Within PBEsol on rescaled r2SCAN geometries (VASP), Sb substituting for Si at an intrinsic stacking fault (ISF) on (111) in carborundum [#216] (+1 charge state, referenced to the corresponding bulk site on the energetically favored side of the polar fault) (remark: not checked against measurements; uncertain by about 0.01 eV from the potential step across the fault) is found to have an E_site at d = 0.3 Å from the fault center (cation-face side, hexagonal layer) of 0.105 eV, a site energy at 2.2 Å from the fault center toward the anion face (hexagonal stacking) of 0.202 eV and a site energy ΔE in a cubic stacking environment, 2.8 Å from the centre of the planar defect towards the cation-terminated face of 0.031 eV.
As_Ga at the (110) APB in gallium monoarsenide [#216] (boundary with a lateral offset from the ideal structure, 0 charge state, energy at its bulk site set to zero) was studied in HSE06 on r2SCAN geometries (VASP) (remark: not checked against measurements; the reference site may not be converged), where its E_site at d = 0.9 Å from the fault center (neighbors: 1 Ga, 3 As) equals -0.415 eV and its E_seg (3.0 Å from the fault midplane, coordinated by 4 As) equals -0.178 eV.